{"compound": "the gas-phase dissociative ionization e⁻ + InMe2(tBu) → InMe(tBu) + CH3⁺ + 2 e⁻", "method": "CCSD(T)//ωB97X-D3(BJ)", "remark": "not checked against measurements", "0 K thermochemical limit for the reaction [eV]": 12.45}
{"compound": "reaction SiH3N(CH3)2* → N(CH3)2* + SiH3* on Ni-terminated δ-Ni2Si(100) (axes b < a < c) precovered with 2.9 CH2CHCH2 per nm²", "system": "in-plane cell area 1.05 nm²", "method": "r2SCAN+rVV10//rev-vdW-DF2", "remark": "the same calculation in rev-vdW-DF2 missed its lab check on clean surfaces' barriers; the barrier may be too high, as the path starts above the reactants' lowest state; the layer rearranges into a higher form than its reference, and a lower one may exist", "transition-state energy relative to the gas-phase reactant [eV]": -0.67, "transition-state energy relative to that on the clean surface, both referenced to the gas phase [eV]": 0.95}
{"compound": "cassiterite (tin dioxide)", "system": "pair made of a substitutional Zn impurity at the Sn site and a substitutional N impurity at the O site, ground-state structure at each charge state q", "method": "r2SCAN", "remark": "not checked against measurements", "(+3/+2) thermodynamic transition level above the valence band edge [eV]": 0.71, "pressure coefficient of the energy separation from the VBM up to the (+3/+2) level [meV/GPa]": -12, "d(EC − ET)/dp, +3/+2 level [meV/GPa]": 65}
{"compound": "a-HfO₂/a-InGaZn₄O₇ interface with a nearby oxygen vacancy", "system": "2.7 Å deep in a-InGaZn₄O₇, measured from interface 1", "method": "r2SCAN", "remark": "one site in one model; one charge is only metastable; includes a wider rearrangement of the stack; an unsure charge correction; a lower structure may be missing; the same calculation in HSE06 missed its lab check", "(+2/+1) charge transition level above the VBM of amorphous InGaZn₄O₇ [eV]": 3.49, "(+2/0) charge transition level above the VBM of amorphous InGaZn₄O₇ [eV]": 2.38}
{"compound": "elementary step H₂* + F* ⟶ HF* + H* on F-precovered Rh(111) at 11.9 F per nm²", "system": "in-plane cell area 1.01 nm²", "method": "optB88-vdW//rev-vdW-DF2", "remark": "not checked against measurements; an adsorbed state may be short-lived", "reaction energy at infinite separation of the adsorbed species [eV]": -1.64}
{"compound": "wurtzite aluminum nitride", "space_group": "P6₃mc", "system": "pair made of a substitutional Si impurity at the Al site and a substitutional Ge impurity at the Al site, charge -2, Cs symmetry, local vibrational mode: the only one, mainly a stretch of N-Si", "method": "r2SCAN", "modal KE fraction (N neighbour, 1.65 Å from defect Si)": 0.72, "fraction of the mode's kinetic energy localized on the defect's Si atom": 0.21, "inclination to the c axis of the motion of the silicon atom in the defect [°]": 14}
{"compound": "wurtzite zinc oxide", "system": "substitutional Os impurity at the Zn site, charge +3, spin 1/2, about Cs symmetry, nucleus: O with 1 Os at 1.85 Å and 3 Zn at 2.12 to 2.19 Å, 1.85 Å from the atom with the most spin, mean of 2 alike", "method": "r2SCAN on HSE06 geometries", "remark": "in a test radical the isotropic part was over 25% off the all-electron value", "isotropic hyperfine interaction with the oxygen-17 nucleus [MHz]": -4.29, "¹⁷O dipolar hyperfine coupling T (A∥ = a_iso + 2T) [MHz]": -5.71}
{"compound": "silicon carbide (SiC)", "space_group": "F4̄3m", "system": "Al interstitial at the Si-core 90° Shockley partial dislocation, Burgers vector 1/6⟨112⟩, line along ⟨110⟩, glide plane (111), core structure: glide set, with the double-period reconstruction, one defect per 12.3 Å of line", "method": "HSE06 on r2SCAN geometries", "remark": "the same calculation in r2SCAN missed its lab check in Si", "defect–dislocation binding energy at EF = EV + 0.64 eV, positive for attraction [eV]": 0.89, "defect–dislocation binding energy at EF = EV + 2.23 eV, positive for attraction [eV]": 3.13}
{"compound": "hexagonal gallium nitride", "system": "pair made of a H interstitial and a substitutional As impurity at the N site, charge 0, spin 1/2, about Cs symmetry, nucleus: N with 4 Ga at 1.90 to 1.96 Å, 1.96 Å from the atom with the most spin, mean of 2 alike", "method": "HSE06", "remark": "this charge is never the stable one", "¹⁴N isotropic hyperfine coupling constant [MHz]": 28.4, "¹⁴N dipolar HFCC A_dip (A∥ = A_iso + 2A_dip) [MHz]": 3.02, "site spin magnetisation (Voronoi-cell integration) [electrons]": 0.067, "PAW-sphere s spin population of the atom [electrons]": 0.009, "p-projected spin magnetization within the atom's PAW sphere [electrons]": 0.038}
{"compound": "the aqueous reaction S(O)2(OH)(OOH) + SiH(GeH3)3 → H2SO4 + SiH(GeH3)2(OGeH3)", "system": "undissociated molecules at 1 mol/L in pure water, no explicit solvent", "method": "LC-ωPBE-D3(BJ)/SMD//B3LYP-D4", "remark": "checked against only a few measurements", "ΔG of reaction (25 °C) [kJ mol⁻¹]": -427.5}
{"compound": "Ta2AlC", "space_group": "P63/mmc", "system": "Si migration by the vacancy mechanism, on Al's site, paired with a vacancy of Al", "method": "PBEsol on r2SCAN geometries", "remark": "not checked against measurements", "solute–vacancy binding energy (positive = attractive) [eV]": 0.18}
{"compound": "nickel (Ni)", "space_group": "Fm3̄m", "system": "A-type step on the (111) surface, obtained from the unreconstructed stepped (335) surface with single-layer steps and 7.8 Å terraces", "method": "PBEsol", "remark": "the same calculation in r2SCAN+rVV10 missed its lab check", "formation energy per step-edge period [meV]": 445, "ledge energy per unit length [meV/Å]": 181.8}
{"compound": "distorted form of the adsorbate-free c-TaN(100) surface", "system": "F atom (in C4F2; bonded to C; one of 2 alike) of reacted hexafluorobutadiene (split into C4F2 (on N and Ta) and 4 × F (on Ta)), coverage = 0.65/nm2", "method": "PBEsol ΔSCF on r2SCAN+rVV10 geometries", "remark": "not checked against measurements; the thin slab distorts; the surface is metastable, as it has a lower form; the slab is probably too thin, so it may be 0.4 eV off; other products may be lower", "core-level F 1s binding-energy shift (relative to F bonded to C in gaseous C4F6, a weighted mean over 6 such atoms, after adding the adsorbate-free surface's work function) [eV]": -4.28}
{"compound": "antiferrodistortive strontium titanate", "system": "substitutional Co impurity at the Ti site, total spin moment of 3 μB in the 0 charge state and 4 μB in the -1 charge state, with a metastable structure in the 0 charge state", "method": "DD-r2SCAN", "remark": "depends on the cell's size; may include a distortion of the host itself", "ΔQ (0/-1) [amu^½ Å]": 2.86, "maximum atomic displacement between charge states 0 and -1 [Å]": 0.22}
{"compound": "Si (001) (2×1 phase, H-capped elsewhere)", "system": "band of the umbrella of GeH3 bonded to Sn (one mode per cell) at the reacting site after the step Ge2H6(g) → GeH3* + GeH3* (at the two atoms of one dimer (bare Si and bare Sn)), in-plane cell area of 2.4 nm²", "method": "rev-vdW-DF2", "remark": "the product may have lower forms", "harmonic vibrational frequency [cm⁻¹]": 726}
{"compound": "tungsten trioxide (WO₃)", "space_group": "P2₁/c", "system": "Ni interstitial", "method": "DD-RSH-CAM", "remark": "a lower state may be missing; a charge may not be stable; this method missed its lab check on levels", "zero-phonon line for electron capture in charge state +3 [eV]": 2.82, "structural relaxation energy after a defect of charge +3 captures an electron [eV]": 2.02}
{"compound": "near-interface hydrogen interstitial in a-HfO₂/ML-WSe₂", "system": "0.4 Å deep on the ML WSe₂ side of interface 2, +1 charge state bonded to 1 O, -1 charge state bonded to 1 Hf", "method": "HSE06+D3(BJ)", "remark": "one site in one model; this method missed its lab check", "isotropic hyperfine coupling constant A_iso of the 183W nucleus with the most spin density, charge state 0 [MHz]": 36.5}
{"compound": "diplatinum silicide (Pt₂Si)", "space_group": "I4/mmm", "system": "self-supporting film (orientation (001), thickness 1.89 nm), 13 atomic layers thick, Si-terminated top and bottom, current in the [110] direction at 300 K", "method": "r2SCAN", "remark": "not checked against measurements", "ballistic conductance per unit width at E − EF = -0.2 eV [G₀/nm]": 10.8, "ballistic conductance per unit width at E − EF = -0.1 eV [G₀/nm]": 10.4, "ballistic conductance per unit width at E − EF = +0.1 eV [G₀/nm]": 10.4, "ballistic conductance per unit width at E − EF = +0.2 eV [G₀/nm]": 10.3}
{"compound": "CuAu-I AlGaAs₂", "system": "substitutional Nb impurity at the Ga site, ordered alloy, chemical potentials referenced to the elemental phases", "method": "r2SCAN with HSE06 band edges", "remark": "not checked against measurements", "E_form (EF at midgap) [eV]": 1.73, "ground-state defect charge for EF − EV = Eg/2 [e]": 0.00}
{"compound": "Al₃Ni₂", "space_group": "P3̄m1", "system": "free-standing [21̄1̄0] nanowire (d = 1.15 nm), 31 atoms per unit cell, composition Al₁₉Ni₁₂, T = 300 K, transport along the wire axis", "method": "RPBE on rescaled r2SCAN geometries", "remark": "not checked against measurements", "conductance in the ballistic limit [G₀]": 6.16, "ballistic Landauer conductance per cross-sectional area G/A [×10¹⁵ S/m²]": 0.441, "area-normalized ballistic conductance relative to bulk": 0.767, "bulk-normalized conductivity (CRTA, same τ as bulk)": 0.503}
{"compound": "an Al vacancy near the interface of Al2O3 on Al0.25Ga0.75N(0001)", "system": "3.4 Å into the Al0.25Ga0.75N from interface 1, the Ga face, (0001), of Al0.25Ga0.75N against Al2O3, at a site bonded to 4 N", "method": "HSE06", "remark": "one site in one model; this method missed its lab check", "Et − Ev (0/-1), Al₀.₂₅Ga₀.₇₅N [eV]": 1.39, "trap level (0/-1) below EC of Al₀.₂₅Ga₀.₇₅N [eV]": 2.33, "(0/-1) charge transition level above the VBM of amorphous Al₂O₃ [eV]": 1.60, "thermodynamic transition level (0/-1), energy below the conduction band minimum of amorphous Al₂O₃ [eV]": 3.84, "Et − Ev (-1/-2), Al₀.₂₅Ga₀.₇₅N [eV]": 1.87, "trap level (-1/-2) below EC of Al₀.₂₅Ga₀.₇₅N [eV]": 1.84}
{"compound": "AsGaIn≡As• centre near the interface of Al₂O₃ on As-terminated In₀.₅Ga₀.₅As(001)", "system": "1.4 Å into the In0.5Ga0.5As from interface 2, the lower As-terminated (001) face of In0.5Ga0.5As against Al2O3, total charge 0, reaction: As-H + H2O → As-OH + H2", "method": "r2SCAN + harmonic transition-state theory", "remark": "one path at one site in one model; an end point may not be fully relaxed; may include a change elsewhere in the stack; more than one step, with one saddle converged; only H's modes are counted, with one too many at the saddle; no tunnelling; not checked against measurements", "reverse H/D kinetic isotope effect at 125 °C": 1.6, "reverse H/D kinetic isotope effect at 400 °C": 1.4}
{"compound": "polar orthorhombic (Pca21) HfO2 with V on 12.5% of the cation sites and N on 6.25% of the anion sites", "system": "stress-free, one quasi-random Hf28V4O60N4 cell, single domain, axis 1 the long one and 3 along the polarization as counted from fluorite", "method": "PBEsol", "remark": "not checked against measurements", "C44 [GPa]": 76, "C55 [GPa]": 46, "C66 [GPa]": 90}
{"compound": "ZrO₂:La (6.25 cat%) in the monoclinic P21/c phase with compensating V_O on 1.56% of sites", "system": "in-plane cell vectors of the polar phase's (001) plane scaled by +2% biaxial strain, own orientation of lowest energy, one special quasi-random Zr₃₀La₂O₆₃ cell", "method": "r2SCAN+rVV10", "mean bond length around La [Å]": 2.359}
{"compound": "hydroxylated α-cristobalite SiO₂(101) (single silanols, 4.9 OH/nm²)", "system": "band of the Zr-Cl stretch of Cl bonded to Zr (one mode per cell) at the reacting site after the step Hf-O-H* + ZrCl4 → Hf-O-ZrCl3* + HCl (earlier: HfCl4 binds at O-H and loses Cl as HCl, then H2O replaces the grafted group's Cl with OH, releasing HCl (three times)), in-plane cell area of 1.6 nm²", "method": "rev-vdW-DF2", "remark": "not checked against measurements; the product may have lower forms; less sure, as it couples to atoms that were held", "absolute IR intensity A per cell (E-field perpendicular to the surface) [km/mol]": 0.1}
{"compound": "Cd-substituted GaSb (F-43m, 3.12% Cd occupancy on the Ga site, 5.5×10²⁰ cm⁻³)", "system": "periodic impurity array (q = 0), undoped r2SCAN+rVV10 latt. params., w/o SOC", "method": "LAK on r2SCAN geometries", "remark": "not checked against measurements", "ratio of free-hole concentration to dopant concentration": 1}
{"compound": "isolated Co adatom on Cu(111) whose top layer contains W at a fraction of 1/4", "method": "PBEsol", "remark": "functionals disagree on its spin; the added element's arrangement is assumed", "dTS(ad–W), shortest, lowest-barrier hop [Å]": 2.23, "transition-state height above the clean surface's topmost atom, for the lowest-barrier hop [Å]": 1.38, "Bader charge at the saddle point of the lowest-barrier hop [e]": -0.01, "magnitude of the adatom's Hirshfeld spin moment at the transition state of the lowest-barrier hop [μ_B]": 0.98}
{"compound": "bare monoclinic ZrO2(001)", "system": "etch step *Zr + *OH + HBr(g) → *Zr-Br + H2O(g) (HBr turning OH into H2O; once the site has reacted with 1 HBr), 1.07 nm² cell", "method": "rev-vdW-DF2//r2SCAN+rVV10", "remark": "not checked against measurements; other bonds change too; the surface is metastable, as it has a lower form", "energy of the separated products relative to the separated reactants [eV]": -0.12, "final-state energy relative to the separated reactants (products still adsorbed) [eV]": -1.29, "E_des of the gaseous product [eV]": 1.17}
{"compound": "BN", "space_group": "F-43m", "system": "C on B's site next to a vacancy of B, charge 0, Cs symmetry, atom: the defect's C, with 4 N as neighbours", "method": "HSE06 at r2SCAN's lattice", "highest local vibrational mode (LVM) frequency with only this atom allowed to move [cm⁻¹]": 1047}
{"compound": "an O dangling bond (backed by one Si) with added CH3 near the interface of SiO2 on the polar faces of 4H-SiC", "system": "3.3 Å into the amorphous SiO2 from interface 1, the Si face, (0001), of 4H-SiC against SiO2", "method": "HSE06", "remark": "one site in one model; a lower structure may be missing; this method missed its lab check", "defect level (+2/0) above EV of 4H-SiC [eV]": 0.69}
{"compound": "Zn2SnO4 (P4122) with W on 25% of the Sn sites (3.1×10²¹ cm⁻³)", "system": "periodic array of neutral dopants, at the undoped r2SCAN lattice, no spin-orbit coupling", "method": "r2SCAN", "remark": "the same calculation in HSE06 missed its lab check; dopant states pin the Fermi level, so the carrier count is an estimate", "computed doped-minus-undoped band gap difference using the host-like band edges [eV]": 0.248}
{"compound": "orthorhombic (Pca2_1) Hf₀.₅Zr₀.₅O₂(001) ferroelectric capacitor with O-terminated RuO₂(100) electrodes at zero bias", "system": "8 cation planes thick, ordered alloy, rutile RuO2 strained to fit the film, abrupt single-domain model, polarization counted from cubic fluorite, with 1/2 N added for each outermost cation at its top interface, at the bottom electrode", "method": "TASK on r2SCAN+rVV10 geometries", "remark": "the same calculation in r2SCAN+rVV10 missed its lab check; sensitive to spin; includes any change in the interface's bonding", "switching-induced shift of the electron injection barrier (P away from minus toward the electrode) [eV]": 1.80}